Computed values

Crystal, Symmetry, Theory, Result
Cr1 F6 K2 Rb1, P21/c, r2SCAN+U, electron band mass 17.00 m₀
Au1 Ni3 Sb4 Sr2, P-4m2, r2SCAN, E_f -0.57 eV per atom
Cs4 Np3 S8 Y1, R-3m, r2SCAN+rVV10, E_f -1.99 eV per atom
Mg1 Rh1 Zn1, Amm2, r2SCAN, lightness (L*) 79; color coordinate a* 1; b* coordinate in CIELAB colour space 6; CIELAB chroma 6